DFT results

Q: What does r2SCAN give for MoSi₂ (I4/mmm) (C11b structure, in tension along [100], other stresses relaxed)?
A: The stiffness of the softest long-wavelength acoustic wave (at 10% tensile strain) is 114.4 GPa and the stiffness of the softest long-wavelength acoustic wave (at 12.5% tensile strain) is 95.0 GPa.

Task: estimate the r2SCAN result for WSi₂ (I4/mmm) (C11b structure, under a constant hydrostatic pressure of 4 GPa, in tension along [100], other stresses relaxed, stress and strain counted from the hydrostatic state) (remark: past the first instability in r2SCAN).
Answer: stiffness of the softest long-wavelength acoustic wave (at 15% tensile strain) 25.4 GPa

Task: estimate the r2SCAN result for Au (Fm-3m) (in shear on (110) along [001], other stresses relaxed).
Answer: stiffness of the softest long-wavelength acoustic wave (at 7% shear strain) 0.3 GPa

Q: What does r2SCAN give for InSb (F-43m) (in tension along [110], other stresses relaxed)?
A: The stiffness of the softest long-wavelength acoustic wave (at 20% tensile strain) is 1.9 GPa.

Task: estimate the r2SCAN result for NiSi (Pnma) (MnP-type structure, axes b < a < c, in biaxial tension in (010), equal strains in the plane, free along its normal).
Answer: stiffness of the softest long-wavelength acoustic wave (at 2.5% biaxial strain) 13.2 GPa

Q: What does r2SCAN give for TiN (Fm-3m) (in biaxial tension in (111), equal strains in the plane, free along its normal)?
A: The stiffness of the softest long-wavelength acoustic wave (at 6% biaxial strain) is 133.6 GPa and the stiffness of the softest long-wavelength acoustic wave (at 8% biaxial strain) is 101.2 GPa.

Q: What does r2SCAN give for Ta (Im-3m) (in uniaxial strain normal to (100), lateral lattice held) (remark: past the first instability in r2SCAN)?
A: The stiffness of the softest long-wavelength acoustic wave (at 21% tensile strain) is -6.0 GPa, the stiffness of the softest long-wavelength acoustic wave (at 24% tensile strain) is -14.4 GPa, the stiffness of the softest long-wavelength acoustic wave (at 27% tensile strain) is -20.2 GPa and the stiffness of the softest long-wavelength acoustic wave (at 42% tensile strain) is -11.4 GPa.

Task: estimate the r2SCAN result for AlN (P6₃mc) (wurtzite structure, in shear on (0001) along [1-100], other stresses relaxed).
Answer: stiffness of the softest long-wavelength acoustic wave (at 24.5% shear strain) 27.8 GPa

Q: What does r2SCAN give for CaF₂ (Fm-3m) (fluorite-type structure, in shear on (001) along [110], other stresses relaxed) (remark: past the first instability in r2SCAN)?
A: The stiffness of the softest long-wavelength acoustic wave (at 21% shear strain) is 12.0 GPa and the stiffness of the softest long-wavelength acoustic wave (at 24.5% shear strain) is 4.2 GPa.

Q: What does r2SCAN give for Al2O3 (R-3c) (corundum-type structure, in shear on (01-12) along [0-111], other stresses relaxed)?
A: The stiffness of the softest long-wavelength acoustic wave (at 17.5% shear strain) is 38.0 GPa.

Q: What does r2SCAN give for Si₃N₄ (P6₃/m) (β-Si3N4-type structure, in compression along [0001], other stresses relaxed) (remark: past the first instability in r2SCAN)?
A: The stiffness of the softest long-wavelength acoustic wave (at 12% compressive strain) is -6.7 GPa, the stiffness of the softest long-wavelength acoustic wave (at 14% compressive strain) is -35.9 GPa, the stiffness of the softest long-wavelength acoustic wave (at 16% compressive strain) is -68.9 GPa and the stiffness of the softest long-wavelength acoustic wave (at 25% compressive strain) is -714.8 GPa.

Q: What does r2SCAN give for Ir (Fm-3m) (under a constant hydrostatic pressure of 8 GPa, in tension along [111], other stresses relaxed, stress and strain counted from the hydrostatic state)?
A: The stiffness of the softest long-wavelength acoustic wave (at 5% tensile strain) is 150.5 GPa and the stiffness of the softest long-wavelength acoustic wave (at 7.5% tensile strain) is 120.1 GPa.